Simulation summary

| formula | space group | system | theory | remark | result |
|---|---|---|---|---|---|
| an adlayer of NH2 on Ni-terminated δ-Ni2Si(100) (axes b < a < c) | - | 1.05 nm² cell | RPBE//rev-vdW-DF2 | not checked against measurements; the surface itself rearranges; at best metastable in rev-vdW-DF2; a forced packing, past saturation | mean formation energy per adsorbate (15.3 per nm², against NH3(g) and H2(g)) 1.01 eV |
| amorphous In-Ga-Zn oxide (In:Ga:Zn = 1:2:1) | - | Zn atom (neighbours O at 1.88, 1.99, 2.05 and 2.10 Å; nearest metal Ga at 2.92 Å; 3.76 Å from the defect) at interstitial H (charge +1; as a hydroxyl; nearest metals Ga at 2.4 Å, Ga at 2.4 Å, Ga at 2.7 Å, Ga at 2.8 Å and Ga at 3.2 Å) | r²SCAN | not checked against measurements; a learned potential made the glass; includes a lasting rearrangement of the glass; without the cell's charged background, about 0.2 eV higher per unit of positive charge; with the core hole its sign may differ | initial-state Zn 1s binding-energy shift (relative to its element's mean in the defect-free film) 0.23 eV; initial-state Zn 1s binding-energy shift (relative to the same atom without the defect) 0.42 eV |
| cubic W (wolfram) | Im$\bar{3}$m, No. 229 | O interstitial, under 1 bar each of H2O and H2, if no compound forms | r2SCAN+rVV10 on rescaled r2SCAN geometries | the same calculation in r2SCAN missed its lab check on heats of solution | log10 of the solubility in O atoms per host atom (100 °C) -43.9; log10 of the solubility in O atoms per host atom (400 °C) -25.1; log10 of the solubility in O atoms per host atom (800 °C) -16.2 |
| bare Ru(0001) | - | reaction Hf(NEtMe)4 → C12H31HfN4* + H* (by C-H scission; Hf(NEtMe)4 = tetrakis(ethylmethylamido)hafnium) at a full inhibitor layer of ethanol (bound by EtOH → C2H5O* + ½ H2; 5.7 per nm²), less one molecule per cell,, 1.57 nm² cell | r2SCAN+rVV10 | - | Bader charge of the reacting Ru atom at the transition state 0.11 e; Bader charge of the reacting C atom at the transition state -0.18 e; Bader charge of the reacting H atom at the transition state -0.06 e |
| α-cristobalite SiO2(101) with 4.9 single silanols per nm² | - | C atom (in C10H25HfN2O; bonded to O and 3 C) of the adsorbed product of the step O-Hf(NEtMe)3* + tBuOH → O-Hf(NEtMe)2(OtBu)* + HNEtMe (earlier: Hf(NEtMe)4 binds at O-H and loses NEtMe as HNEtMe), coverage 0.61 per nm² | HSE06 ΔSCF on r2SCAN+rVV10 geometries | its lab check passed, but had no case like this; the product may have lower forms | core-level C 1s binding energy (from the vacuum level of the adsorbate-free surface, calibrated to one measured line) 291.86 eV |
| gaseous Zr(OEt)3 | - | name: triethoxozirconium | PBE0-D3(BJ)//ωB97X-D3(BJ) | not checked against measurements | vertical ionization energy 5.97 eV; adiabatic ionization energy 5.72 eV; vertical electron affinity 0.14 eV; adiabatic electron affinity 0.20 eV; anion vertical detachment energy 0.22 eV |
| MoOBr$_{2}$ on the (110) surface of molybdenum precovered with 8.9 carbon atoms per nm² | - | 1.12 nm² cell | optB88-vdW//rev-vdW-DF2 | the same calculation in rev-vdW-DF2 missed its lab check on clean surfaces; the surface itself rearranges; the layer rearranges into a higher form than its reference, and a lower one may exist; an adsorbed state may be short-lived; the layer has a lower arrangement that the search missed; may include a further rebuilding of the surface | adsorption energy (negative if bound) -6.14 eV |
| o-Hf$_{0.5}$Zr$_{0.5}$O$_{2}$ (Pca2₁, polar) with 1.56% of O sites vacant and uncompensated | - | (001) film at 0% biaxial strain, one quasi-random Hf16Zr16O63 cell, single domain, axis 1 the long one and 3 along the polarization as counted from fluorite | GGA-PBEsol | not checked against measurements | elastic constant C11 377 GPa; elastic constant C22 379 GPa; elastic constant C33 359 GPa; elastic constant C23 125 GPa; elastic constant C13 115 GPa; elastic constant C12 151 GPa |